formula; system; functional; remark; result
bare Mo(110) surface; "reaction [C4H9S]* + AlCl3 → Cl* + [C4H9S]AlCl2 at a full inhibitor layer of butanethiol (bound by BuSH → C4H9S* + ½ H2; 5.9 per nm²), 1.54 nm² cell, gas at 10 Pa"; transition-state theory on r2SCAN+rVV10; "not checked against measurements; from a constrained structure, not a true saddle; the products lie above the transition state; the top may be a constrained point on the way into the layer; with estimated vibrations"; "log10(r_net / s⁻¹) per site at 150 °C, competing reactions neglected -21.5; log10(r_net / s⁻¹) per site at 250 °C, competing reactions neglected -17.3; log10(r_net / s⁻¹) per site at 350 °C, competing reactions neglected -14.4"
GaN(0001) with 75% of the surface Ga atoms bearing OH and 25% bearing H2O; tetrakis(dimethylamido)hafnium adsorbed, 1.05 nm² cell; r2SCAN+rVV10; "a lower, reacted state exists; the polar slab has an unscreened field; the slab has a lower form"; "minimum Hf(molecule)–O(surface) distance 2.45 Å; minimum N(molecule)–H(surface) distance 1.65 Å; relative lengthening of the molecule's most elongated Hf-N bond upon adsorption 4 %; net QTAIM (Bader) charge of the adsorbed species 0.14 e"
bare W(110); "H2O adsorbed on a full inhibitor layer of butanoic acid (bound by nPrCOOH → C4H7O* + O* + ½ H2; 4.0 per nm²), 1.48 nm² cell"; optB88-vdW//r2SCAN+rVV10; r2SCAN+rVV10 missed its lab check on layers' densities and losses; energy change on adsorption of the intact molecule (negative if bound) -0.45 eV
amorphous Al2O3 with 7.2 OH per nm²; "reaction O-H* + MoO2Cl2 → O-MoO2Cl* + HCl at a full inhibitor layer of trimethoxy(phenyl)silane (bound by SiPh(OMe)3 + H* → SiC8H11O2* + CH4O; 1.8 per nm²), 1.11 nm² cell"; optB88-vdW//r2SCAN+rVV10; "not checked against measurements; one patch of a glass that a learned potential made; the slab has a lower form"; "transition-state level, with the zero of energy at the separated reactants 0.08 eV; E_a from the adsorbed state 0.90 eV; E(adsorbed products) − E(separated reactants) 0.04 eV; reaction energy from the separated reactants to the separated products -0.39 eV"
H-terminated Ge(100)-(2×1), one H per surface dimer atom; reaction Ge-H* + Si2H6 → Ge-SiH2(SiH3)* + H2, 1.28 nm² cell, gas at 10 Pa; transition-state theory on HSE06-D3(BJ)//r2SCAN+rVV10; "r2SCAN+rVV10 missed its lab check on sticking probabilities; other bonds change too"; "k_B T² d ln k/dT for the reaction from the adsorbed state at 250 °C 1.87 eV; common logarithm of the forward reaction rate coefficient (per second, from the adsorbed state) at 250 °C -4.8; lg(k_rev/s⁻¹), T = 250 °C -8.4; log10 of the reaction probability at 250 °C -16.0"
a-HfO2 with a surface OH coverage of 6.7 per nm²; "(cyclopentadienyl)tris(dimethylamido)zirconium adsorbed on a full inhibitor layer of (dimethylamino)trimethylsilane (bound by SiMe3(NMe2) + H* → SiC3H9* + C2H7N; 2.5 per nm²), less one molecule per cell,, 1.19 nm² cell, gas at 10 Pa"; transition-state theory on rev-vdW-DF2//r2SCAN+rVV10; "not checked against measurements; one patch of a glass that a learned potential made; with estimated vibrations"; log10 of the equilibrium fractional coverage by the intact molecule at 250 °C, ignoring reactions -6.4
bare Ru(0001) surface; "reaction [C6H6N]* + Si(OH)(OtBu)3 → OH* + [C6H6N]Si(OtBu)3* (Si(OH)(OtBu)3 = tris(tert-butoxy)(hydroxy)silane) at a full inhibitor layer of aniline (bound by aniline → C6H6N* + ½ H2; 1.9 per nm²), 1.57 nm² cell"; r2SCAN+rVV10; an unconfirmed saddle; "Bader partial charge on the reacting Ru atom in the transition-state structure 0.22 e; Bader partial charge on the reacting N atom in the transition-state structure -1.44 e; Bader partial charge on the reacting Si atom in the transition-state structure 3.29 e; Bader partial charge on the reacting O atom in the transition-state structure -1.18 e"
AlN(0001), with NH2 on three in four of the top Al atoms and NH3 on the rest, carrying the product of N-H* + Ru(EtCp)(NC4H4) → N-Ru(EtCp)* + pyrrole; reaction Ru(EtCp)* + H2 → RuH* + EtCpH, 1.00 nm² cell, gas at 10 Pa; transition-state theory on HSE06-D3(BJ)//r2SCAN+rVV10; "not checked against measurements; a higher saddle may lie on the way; the polar slab has an unscreened field; the precursor's own reaction is doubtful; the product can fall back, so it assumes a further step that takes 1 s; with estimated vibrations"; "log10(r_net / s⁻¹) per site at 150 °C, competing reactions neglected -24.4; log10(r_net / s⁻¹) per site at 250 °C, competing reactions neglected -20.7; log10(r_net / s⁻¹) per site at 350 °C, competing reactions neglected -16.2; log10(r_net / s⁻¹) per site at 450 °C, competing reactions neglected -12.9"
disordered RuO2 layer on Ru(0001), with 3.8 OH per nm² (a model of ruthenium's native oxide); "reaction [C4H11O3P]* + Ru(tmm)(CO)3 → [C4H11O3P]Ru(tmm)(CO)2* + CO (Ru(tmm)(CO)3 = tricarbonyl(trimethylenemethane)ruthenium) at a full inhibitor layer of butylphosphonic acid (bound by BuPO3H2 + OH* → PC4H10O3* + H2O; 3.8 per nm²), less one molecule per cell,, 1.57 nm² cell"; r2SCAN+rVV10; "an unconfirmed saddle; one patch of a glass that a learned potential made; the reference layer relaxed to a lower form"; "Bader partial charge on the reacting O atom in the transition-state structure -1.48 e; Bader partial charge on the reacting Ru atom in the transition-state structure 1.00 e; Bader partial charge on the reacting C atom in the transition-state structure 1.17 e"
Si0.5Ge0.5(100)-(2×1), with one H on each dimer atom; reaction Ge-H* + Ru(EtCp)2 → Ge-Ru(EtCp)* + EtCpH (Ru(EtCp)2 = bis(ethylcyclopentadienyl)ruthenium), 1.22 nm² cell, gas at 10 Pa; transition-state theory on HSE06-D3(BJ)//r2SCAN+rVV10; "not checked against measurements; one random arrangement of the alloy"; "activation energy from the local Arrhenius slope for gaseous product desorption at 250 °C 1.31 eV; lg(k_des/s⁻¹) for gaseous product desorption, T = 250 °C 7.0"
clean (100)-oriented TiN surface; "Mo(CO)6 adsorbed on a full inhibitor layer of trichloro(propyl)silane (bound by Si(nPr)Cl3 → SiC3H7Cl2* + Cl*; 1.7 per nm²), 1.78 nm² cell"; transition-state theory on rev-vdW-DF2//r2SCAN+rVV10; "not checked against measurements; with estimated vibrations"; "activation energy for molecular desorption from the Arrhenius equation at 250 °C 0.83 eV; log10 of the rate coefficient for molecular desorption in s⁻¹ at 150 °C 8.9; log10 of the rate coefficient for molecular desorption in s⁻¹ at 250 °C 10.9; log10 of the rate coefficient for molecular desorption in s⁻¹ at 350 °C 12.1"
amorphous WO3 with 4.1 OH per nm² (a model of tungsten's native oxide); "MoO2Cl2 adsorbed on a full inhibitor layer of trimethoxy(propyl)silane (bound by Si(nPr)(OMe)3 + H* → SiC5H13O2* + CH4O; 2.0 per nm²), less one molecule per cell,, 1.46 nm² cell"; optB88-vdW//r2SCAN+rVV10; "not checked against measurements; one patch of a glass that a learned potential made"; energy change on adsorption of the intact molecule (negative if bound) -0.92 eV
bare Cu(110) surface; reaction Ru(tmm)(CO)3 → Ru(tmm)(CO)2* + CO* (Ru(tmm)(CO)3 = tricarbonyl(trimethylenemethane)ruthenium), 1.08 nm² cell; optB88-vdW//r2SCAN+rVV10; "r2SCAN+rVV10 missed its lab check on barriers; a higher saddle may lie on the way"; transition-state level, with the zero of energy at the separated reactants -1.23 eV
bare Co(0001); "reaction MoCl5 → MoCl5* (between the inhibitors) at a full inhibitor layer of butanal (bound by butanal → C4H7O* + ½ H2; 6.1 per nm²), less one molecule per cell,, 1.47 nm² cell, gas at 10 Pa"; transition-state theory on r2SCAN+rVV10; "not checked against measurements; from a constrained structure, not a true saddle; the adsorbed precursor is ionized, so this holds only at about one per cell; the inhibitors move aside, over an unknown barrier; the product can fall back, so it assumes a further step that takes 1 s; the reference layer relaxed to a lower form; the top may be a constrained point on the way into the layer; with estimated vibrations"; "log10(r_net / s⁻¹) per site at 250 °C, competing reactions neglected 4.1; log10(r_net / s⁻¹) per site at 400 °C, competing reactions neglected 0.8; log10(r_net / s⁻¹) per site at 550 °C, competing reactions neglected -1.9"
amorphous Ta2O5 with 4.7 OH per nm²; "reaction [C2H5O]* + MoCl5 → Cl* + [C2H5O]MoCl4 at a full inhibitor layer of ethanol (bound by EtOH + OH* → C2H5O* + H2O; 4.7 per nm²), less one molecule per cell,, 1.27 nm² cell, gas at 10 Pa"; transition-state theory on optB88-vdW//r2SCAN+rVV10; "not checked against measurements; from a constrained structure, not a true saddle; in the adsorbed product the ligand only bridges to the surface; one patch of a glass that a learned potential made; the slab has a lower form; the top may be a constrained point on the way into the layer; with estimated vibrations"; lg(k_rev/s⁻¹), T = 400 °C 4.3
(0001) surface of β-Si3N4 with 6.0 OH and 6.0 NH groups per square nanometre; reaction Ru(C6H6)(chd) → Ru(C6H6)* + chd (Ru(C6H6)(chd) = (benzene)(1,3-cyclohexadiene)ruthenium), 1.50 nm² cell; rev-vdW-DF2//r2SCAN+rVV10; "not checked against measurements; the slab has a lower form"; "E(adsorbed products) − E(separated reactants) 2.74 eV; reaction energy from the separated reactants to the separated products 2.82 eV; product desorption energy 0.08 eV"
bare cubic TaN(100), distorted; "reaction Hf(NMe2)4 → C8H23HfN4* + H* (by C-H scission, on the surface's metal atoms; Hf(NMe2)4 = tetrakis(dimethylamido)hafnium) at a full inhibitor layer of aniline (bound by aniline → C6H6N* + ½ H2; 3.9 per nm²), 1.54 nm² cell, gas at 10 Pa"; transition-state theory on rev-vdW-DF2//r2SCAN+rVV10; "not checked against measurements; a product has no bond to the surface, and might desorb; from a constrained structure, not a true saddle; its electronic state is in doubt; the ideal slab's distortion is peculiar to this cell; with estimated vibrations"; "log10(r_net / s⁻¹) per site at 150 °C, competing reactions neglected -32.4; log10(r_net / s⁻¹) per site at 250 °C, competing reactions neglected -27.9; log10(r_net / s⁻¹) per site at 350 °C, competing reactions neglected -24.8"
hydroxylated monoclinic ZrO2(-111), with 4.5 bridging OH per nm²; "reaction O-H* + Zr(NMe2)4 → O-Zr(NMe2)3* + HNMe2 (Zr(NMe2)4 = tetrakis(dimethylamido)zirconium) at a full inhibitor layer of butanethiol (bound by BuSH + OH* → C4H9S* + H2O; 3.0 per nm²), 1.33 nm² cell"; r2SCAN+rVV10; "not checked against measurements; an unconfirmed saddle; other bonds change too; the true top may be higher"; "transition-state level, with the zero of energy at the separated reactants -1.11 eV; inhibitor-induced shift in transition-state energy (inhibited minus uninhibited surface, each at its best site) 1.47 eV"
a-SiO2 with a surface OH coverage of 4.1 per nm²; "reaction O-H* + RuCpEt(CO)2 → O-Ru(C5H5)(CO)2* + C2H6 (RuCpEt(CO)2 = dicarbonyl(cyclopentadienyl)(ethyl)ruthenium) at a full inhibitor layer of acetic acid (bound by AcOH + OH* → C2H3O2* + H2O; 3.4 per nm²), less one molecule per cell,, 1.45 nm² cell, gas at 10 Pa"; transition-state theory on r2SCAN+rVV10; "not checked against measurements; one patch of a glass that a learned potential made; the slab has a lower form; with estimated vibrations"; "log10(r_net / s⁻¹) per site at 150 °C, competing reactions neglected -12.3; log10(r_net / s⁻¹) per site at 250 °C, competing reactions neglected -10.2; log10(r_net / s⁻¹) per site at 350 °C, competing reactions neglected -8.7"
clean (110)-oriented NiAl surface; "tetrakis(dimethylamido)hafnium adsorbed on a full inhibitor layer of butanethiol (bound by BuSH → C4H9S* + ½ H2; 6.5 per nm²), less one molecule per cell,, 0.92 nm² cell"; transition-state theory on r2SCAN+rVV10; "not checked against measurements; the reference layer relaxed to a lower form; with estimated vibrations"; "activation energy for molecular desorption from the Arrhenius equation at 250 °C 0.74 eV; log10 of the desorption prefactor of the molecularly adsorbed species in s⁻¹ at 250 °C 19.1; log10 of the rate coefficient for molecular desorption in s⁻¹ at 150 °C 10.3; log10 of the rate coefficient for molecular desorption in s⁻¹ at 250 °C 12.0"
(110)-oriented silicon terminated with one hydrogen per topmost surface atom; reaction Si3H8 → SiH2(SiH3)* + SiH3* (opening one of the surface's Si-Si bonds), 1.25 nm² cell, gas at 10 Pa; transition-state theory on HSE06-D3(BJ)//r2SCAN+rVV10; "r2SCAN+rVV10 missed its lab check on sticking probabilities; with estimated vibrations"; "log10(r_net / s⁻¹) per site at 150 °C, competing reactions neglected -31.7; log10(r_net / s⁻¹) per site at 250 °C, competing reactions neglected -25.8; log10(r_net / s⁻¹) per site at 350 °C, competing reactions neglected -21.7; log10(r_net / s⁻¹) per site at 450 °C, competing reactions neglected -18.7"
bare Pt(111) surface; "reaction [C4H7O]* + Hf(NMe2)4 → NMe2* + [C4H7O]Hf(NMe2)3* (Hf(NMe2)4 = tetrakis(dimethylamido)hafnium) at a full inhibitor layer of butanal (bound by butanal → C4H7O* + ½ H2; 5.4 per nm²), 1.67 nm² cell, gas at 10 Pa"; transition-state theory on optB88-vdW//r2SCAN+rVV10; "not checked against measurements; a structure isn't fully relaxed; from a constrained structure, not a true saddle; the final products' energy is unknown; the reference layer relaxed to a lower form; with estimated vibrations"; "log10(r_net / s⁻¹) per site at 150 °C, competing reactions neglected -36.1; log10(r_net / s⁻¹) per site at 250 °C, competing reactions neglected -30.4; log10(r_net / s⁻¹) per site at 350 °C, competing reactions neglected -26.4"
pristine W-terminated WC(0001) surface; tetrakis(ethylmethylamido)hafnium adsorbed, 0.88 nm² cell, gas at 10 Pa; transition-state theory on r2SCAN+rVV10; "not checked against measurements; a lower, reacted state exists; crowded by its periodic images"; log10 of the equilibrium fractional coverage by the intact molecule at 250 °C, ignoring reactions 0.0
a-MoO3 surface (4.1 OH nm⁻²) representing the native oxide of molybdenum; "reaction Ru(tmm)(CO)3 → Ru(tmm)(CO)2* + CO (Ru(tmm)(CO)3 = tricarbonyl(trimethylenemethane)ruthenium) at a full inhibitor layer of 3-hexyne (bound by hexyne + H* → C6H11*; 2.7 per nm²), less one molecule per cell,, 1.46 nm² cell, gas at 10 Pa"; transition-state theory on HSE06-D3(BJ)//r2SCAN+rVV10; "not checked against measurements; an unconfirmed saddle; one patch of a glass that a learned potential made; with estimated vibrations"; "log10(r_net / s⁻¹) per site at 250 °C, competing reactions neglected -12.2; log10(r_net / s⁻¹) per site at 350 °C, competing reactions neglected -10.2"